We ran r²SCAN on K₄Cu₂SbBi in Amm2 (remark: doubtful) and found that its hole effective mass (harmonic mean over directions) is 0.660 mₑ.